First-principles data

compound; space group; case; functional; reduction limit V_red (vs. Na) [V]; gravimetric sodium storage capacity in the initial reduction step [mAh/g]; oxidation potential vs. Na metal [V]; first-step Na extraction capacity [mAh/g]
monoclinic Na5AgO4; No. 12; metal: Na; DFT (r2SCAN); 1.60; 187; 1.73; 93